Formula & Theory & −ΔE_ads(CO₂) [kJ mol⁻¹] & −ΔE_ads(C₂H₂) [kJ mol⁻¹] & Binding energy of xenon [kJ mol⁻¹] \\
\hline
pyrazine-bridged coordination polymer [Cd(NbOF₅)(C4H4N2)2] strained by −2% & r2SCAN-D4 & 47.2 & 48.5 & 30.7 \\
Mg(fluoropyrazine)(triazine)ZrF6 at −1% strain & r2SCAN-D4 & 63.3 & 61.9 & 33.9 \\
pyrazine-bridged coordination polymer [Cd(NbOF₅)(C4H4N2)2] strained by −0.5% & r2SCAN-D4 & 44.6 & 45.7 & 31.1 \\
Mg(pyrazine)2NbOF5 at +0.9% strain & r2SCAN-D4 & 48.4 & 50.7 & 29.7 \\